Within DFT (PBEsol), tetragonal Cr₃MnIn₂ [P4mm, No. 99] (remark: doubtful) is found to have a ΔEf of 0.25 eV/atom.
orthorhombic SnGeSi₆ [Pmm2, No. 25] (external pressure of 1 GPa) was studied in MS2, where its atomic volume equals 21.7 A^3/atom.
Within r²SCAN-L, triclinic InSb₂Te [P1̄, No. 2] is found to have a calculated bandgap energy of 0.00 eV.
tetragonal PtTeO₄ [I4̄, No. 82] was studied in M06-SX, where its calculated bandgap energy equals 2.07 eV.
triclinic Mg₄Hg₂Te₃S₃ [P1, No. 1] was studied in LAK (remark: doubtful: it includes the strain energy of another functional's geometry), where its energy of mixing ΔE_mix (reference states: Mg₂HgTe₃ and Mg₂HgS₃, both in space group Cc) equals 54.08 meV/atom.
Within hybrid DFT (HSE06), trigonal TaRuVN₃ [P3, No. 143] is found to have a calculated bandgap energy of 0.00 eV.
tetragonal TlAlPAs [P4̄m2, No. 115] was studied in MN12-SX, where its calculated direct gap Eg,dir equals 0.867 eV.
rhombohedral ScInN₂ [R3̄m, No. 166] (external pressure of 8 GPa) was studied in DFT (PBEsol), where its cell length a equals 3.208 Å, its c-axis length equals 15.33 Å, its D_calc equals 6.849 g cm⁻³, its mean nearest-neighbor separation equals 2.232 Å, its minimum first-shell distance around N equals 2.213 Å and its first-shell N bond distance (max.) equals 2.288 Å.